Simulation summary

Within DFT-r2SCAN, K2Hf4Sb4ON [P4/mmm] is found to have a magnetization M of 0.00 μB/atom. Within r2SCAN+rVV10, Sc2Ge3Br [Cmcm] is found to have a magnetization M of 0.00 μB/atom. Within DFT-r2SCAN, MgGa2SnN4 [Pc] is found to have a magnetization M of 0.00 μB/atom. Within DFT-r2SCAN, KLi5Nb6O12 [P63/mmc] is found to have a magnetization M of 0.00 μB/atom. Ba4Pt4CdZn2In [P222] was studied in DFT-r2SCAN, where its magnetization M equals 0.00 μB/atom. Nb10Co2Pt3 [Pmn21] was studied in DFT-r2SCAN, where its magnetization M equals 0.02 μB/atom. Within DFT-r2SCAN, Li2Mg2W2O9 [P-3c1] is found to have a magnetization M of 0.00 μB/atom. Lu3Au3Sb4 [R3m] was studied in DFT-r2SCAN, where its magnetization M equals 0.00 μB/atom. Within DFT-r2SCAN, Hf3Zr3Ni2 [Amm2] is found to have a magnetization M of 0.00 μB/atom. CsW2O6 [Cmmm] was studied in DFT-r2SCAN, where its magnetization M equals 0.00 μB/atom. rhombohedral LaFeO3 [R-3c] was studied in DFT-HSE06, where its magnetization M equals 0.00 μB/atom. Experiment gives LaFeO3 (orthorhombic perovskite, Pnma) a saturation moment per atom of 0.0088 μB (single crystal, in a saturating field, weak ferromagnetic moment of canted antiferromagnet). Ag2GeF6 [P321] was studied in DFT-HSE06, where its magnetization M equals 0.00 μB/atom. Within DFT-r2SCAN, Ba4Zn2O [P4/nmm] is found to have a magnetization M of 0.00 μB/atom. Within DFT-r2SCAN, BaLa9Ge2S8 [P4/nmm] is found to have a magnetization M of 0.00 μB/atom. Within r2SCAN+rVV10, BiSc2O3F3 [P31m] is found to have a magnetization M of 0.00 μB/atom. Within DFT-r2SCAN, ZnHfO3 [R-3] is found to have a magnetization M of 0.00 μB/atom. Within DFT-r2SCAN, Ni2Sn [P63/mmc] is found to have a magnetization M of 0.00 μB/atom. RbNa9Pt14Cu5Au [C2/m] was studied in DFT-PBEsol, where its magnetization M equals 0.00 μB/atom. Zn2Ta2Mo3N8 [Cmcm] was studied in DFT-r2SCAN, where its magnetization M equals 0.00 μB/atom. RbSc3O5 [Pnma] was studied in DFT-r2SCAN, where its magnetization M equals 0.00 μB/atom. MgTaCoZn [F-43m] was studied in DFT-r2SCAN, where its magnetization M equals 0.00 μB/atom. Within r2SCAN+U, Cr5O12 [Ia-3d] is found to have a magnetization M of 0.00 μB/atom. Within DFT-r2SCAN, BaLu2S4 [Pnma] is found to have a magnetization M of 0.00 μB/atom. K2MgI2Br2 [I4/mmm] was studied in DFT-r2SCAN, where its magnetization M equals 0.00 μB/atom. AlNb3O6 [P6322] was studied in DFT-r2SCAN, where its magnetization M equals 0.00 μB/atom. AgBiS2 [Pnma] was studied in r2SCAN+rVV10, where its magnetization M equals 0.00 μB/atom. MnRuAl2 [Fm-3m] was studied in OFR2, where its magnetization M equals 0.00 μB/atom. RbMgAlS3 [C2221] was studied in r2SCAN+rVV10, where its magnetization M equals 0.00 μB/atom. NiSiO3 [P21/c] was studied in DFT-r2SCAN, where its magnetization M equals 0.00 μB/atom. TiTaV2O9I [P4/n] was studied in r2SCAN+rVV10, where its magnetization M equals 0.00 μB/atom. Within DFT-r2SCAN, Ni21Cd5In9Sb7 [P-6] (remark: the magnetic order is undecided) is found to have a magnetization M of 0.06 μB/atom. Within HSE06+D3, NaCuMgSnS4 [I-4] is found to have a magnetization M of 0.00 μB/atom.